Computed values

AM05 predicts that RhPt₃ (Pmmm, orthorhombic) has a DOS within ~0.2 eV of E_F of 1.812 states/eV per atom, an average band velocity magnitude at E_F of 3.308 10⁵ m/s and an energy relative to the Pm3̄m phase of 3.04 meV atom⁻¹.